First-principles data

Compound; System; Method; Remark; Result
amorphous indium gallium oxide with an atomic In:Ga ratio of 1:1; "O atom (bonded to 1 In and 2 Ga; 3.69 Å from the defect) at interstitial H (charge -1; as a hydroxyl; nearest metals Ga at 2.6 Å, In at 2.7 Å, In at 2.9 Å, In at 2.9 Å and Ga at 2.9 Å)"; LAK on r2SCAN geometries; "such values missed their lab check; a learned potential made the glass; metals trap two of the electrons, and in HSE06 such forms are almost never as stable as charge +1"; quadrupole coupling C_Q of ¹⁷O 6.09 MHz
amorphous gallium zinc oxide with an atomic Ga:Zn ratio of 2:1; "O atom (bonded to 2 Ga and 1 Zn; 2.81 Å from the defect) at an O vacancy holding one H (charge +1; as H on metal; the missing O was bonded to 2 Ga and 1 Zn; nearest metals Ga at 1.9 Å, Zn at 2.0 Å, Ga at 2.5 Å, Ga at 2.5 Å and Zn at 3.5 Å)"; LAK on r2SCAN geometries; "such values missed their lab check; a learned potential made the glass; includes a lasting rearrangement of the glass"; quadrupole coupling C_Q of ¹⁷O 4.70 MHz
amorphous oxide with a metal composition of In:Ga:Zn = 2:1:1; "O atom (bonded to 3 In and 1 Ga; 3.28 Å from the defect) at an O vacancy with one H 2.6 Å away (charge -1; as H on metal; the missing O was bonded to 3 In; the metals nearest to the vacant site are In at 1.7 Å, In at 1.8 Å, In at 2.3 Å, In at 3.1 Å and Ga at 3.4 Å)"; r2SCAN meta-GGA; "such values missed their lab check; a learned potential made the glass; it may ionize in a larger cell; metals trap two of the electrons, and in HSE06 such forms are almost never as stable as charge +1"; "quadrupole coupling C_Q of ¹⁷O -2.15 MHz; field-gradient asymmetry η 0.61"
amorphous oxide with a metal composition of In:Ga:Zn = 10:1:1; "O atom (bonded to 3 In and 1 Ga; 3.73 Å from the defect) at an O vacancy (charge +2; the missing O was bonded to 4 In; nearest metals In at 2.1 Å, In at 2.4 Å, In at 2.4 Å, In at 2.7 Å and In at 3.6 Å)"; HSE06 on r2SCAN geometries; "such values missed their lab check; a learned potential made the glass"; quadrupole coupling C_Q of ¹⁷O 4.05 MHz
In2O3 in the amorphous state; "O atom (bonded to 4 In; 3.61 Å from the defect) at interstitial H (charge -1; as a hydroxyl; nearest metals In at 2.6 Å, In at 2.7 Å, In at 2.8 Å, In at 3.5 Å and In at 3.6 Å)"; LAK on r2SCAN geometries; "such values missed their lab check; a learned potential made the glass; the structure isn't a minimum in HSE06; it may ionize in a larger cell; metals trap two of the electrons, and in HSE06 such forms are almost never as stable as charge +1; includes a lasting rearrangement of the glass; the sign means little, as η is near 1"; quadrupole coupling C_Q of ¹⁷O -2.38 MHz
amorphous oxide with a metal composition of In:Ga:Zn = 3:1:1; "O atom (bonded to 3 In and 1 Zn; 3.80 Å from the defect) at an O vacancy (charge 0; the missing O was bonded to 2 In and 2 Zn; nearest metals Zn at 1.6 Å, Zn at 1.8 Å, In at 1.8 Å, In at 2.5 Å and Zn at 3.7 Å)"; r2SCAN meta-GGA; "such values missed their lab check; a learned potential made the glass"; "quadrupole coupling C_Q of ¹⁷O -1.54 MHz; field-gradient asymmetry η 0.47"
amorphous indium gallium oxide with an atomic In:Ga ratio of 1:2; O atom (bonded to 2 In and 2 Ga at 1.90 to 2.29 Å), quenched, defect-free, sample ID 5; r2SCAN meta-GGA; "such values missed their lab check; a learned potential made the glass; the sign means little, as η is near 1"; "quadrupole coupling C_Q of ¹⁷O 3.17 MHz; field-gradient asymmetry η 0.98"
amorphous In-Ga oxide (In:Ga = 1:5); "O atom (bonded to 1 In and 2 Ga; to 1 In and 1 Ga without the defect; 3.83 Å from the defect) at interstitial H (charge -1; as a hydroxyl; nearest metals Ga at 2.6 Å, In at 2.7 Å, Ga at 2.8 Å, Ga at 2.9 Å and Ga at 3.2 Å)"; HSE06 on r2SCAN geometries; "such values missed their lab check; a learned potential made the glass; metals trap two of the electrons, and in HSE06 such forms are almost never as stable as charge +1; includes a lasting rearrangement of the glass"; quadrupole coupling C_Q of ¹⁷O 6.10 MHz